Calculated properties

KI [Pm-3m], +1.6% biaxial strain in the (110) plane by PBEsol → m_e* 0.28 m₀; vs measured: unstrained KI (NaCl structure, Fm-3m): electron mass 0.398 m_e (band mass, not polaron mass)
Al4As2PSb [Pmm2], ε_biax = +3% in the (001) plane by PBEsol → m_e* 0.29 m₀
CMg2Na2S [P4mm], ε_biax = -0.75% in the (001) plane by PBEsol → m_e* 0.17 m₀
CdZnTe2 [P3m1], -1% biaxial strain in the (0001) plane by GLLB-SC → m_e* 0.09 m₀
Mg2CdZn3O6 [P3m1] by PBE+U → m_e* 0.26 m₀
CuC5N3H4S [P21] by r²SCAN+D3(BJ) → m_e* 5.77 m₀
ordered Sn0.2Si0.8C [P3m1] by PBE → m_e* 0.36 m₀
matlockite-type BaClF [P4/nmm], at 0.5 GPa by PBEsol+D3 → m_e* 0.57 m₀